Simulation summary

tetragonal Sc3In2N5 in I4/mmm | optB86b-vdW | volume 11.9 A^3/atom
monoclinic ZrTi3Si4 in Pm | PET-OMAD-S (machine-learned potential) | ΔE_f -0.88 eV per atom